| compound | case | functional | remark | minimum bond distance r_min(Au–Au) [Å] | largest bonded Au–Au distance [Å] |
|---|---|---|---|---|---|
| Au(111) (clean surface) | surface Au atom (bonded to 12 Au; 2.4 Å below the surface's top heavy atom; one of 16 alike) | r2SCAN+rVV10 | the real surface's full reconstruction is left out | 2.88 | 2.92 |